crystal, symmetry, case, theory, valence band maximum below the vacuum level [eV]
Cu2ZnSiTeS3, Cm, "(110) surface, ending in half a plane of Zn over S, from the bulk band edges", HSE06, 5.95
FeNa2KO3(110), "Pnma, No. 62", "top layer KFeO, then Na4O4, from the bulk band edges", HSE06, 4.49
VP2O7(10-1), "P21, No. 4", "top layer O (out of 3 O), then O, P2O, 2 O (out of 3 O) and O, from the bulk band edges", HSE06, 11.25
CaTi2O5, Pbam, "(111) surface, ending in Ca over 2 O, from the bulk band edges", r2SCAN, 6.58
delta-Mn2GeO4(010), -, "top layer O, then Mn, from the bulk band edges", r2SCAN+U, 4.81
Ba2BiScO6, Fm-3m, "(311) surface, ending in half a plane of Bi over BaO3, from the bulk band edges", r2SCAN, 5.22
ZrBaGeO5(110), "C2/c, No. 15", "top layer O, then Ba, from the bulk band edges", r2SCAN, 7.32
RhNiBO5(110), "Cc, No. 9", "top layer O, then B, O and NiO, from the bulk band edges", r2SCAN, 7.03
ordered Ga0.75Al0.25N(001), "Pm, No. 6", "top layer GaN, then AlN, from the bulk band edges", r2SCAN, 5.95
RhPS(001), "Pca21, No. 29", "top layer P, then Rh, from the bulk band edges", r2SCAN, 6.14
Na2CrO4·4H2O(010), "P21/c, No. 14", "top layer OH, then H, from the bulk band edges", r2SCAN, 7.32
TiBi2O5(101), "Pnma, No. 62", "top layer half a plane of O, then O, Ti, half a plane of O and Bi, from the bulk band edges", HSE06, 7.07
SnSiS3(110), "P21/c, No. 14", "top layer Sn, then 3 S, from the bulk band edges", HSE06, 6.02
Ag2GeO3(011), "P212121, No. 19", "top layer half a plane of Ag, then Ag, from the bulk band edges", HSE06, 6.22
lisiguangite (PtCuBiS3), -, "(100) slab, top layer Bi, then Cu, 3 S, Bi, 2 Pt, Cu and 3 S, from the bulk band edges", r2SCAN, 3.36
ordered ZnTe0.125Se0.875(100), "F-43m, No. 216", "top layer half a plane of Zn, then TeSe3, from the bulk band edges", r2SCAN, 5.41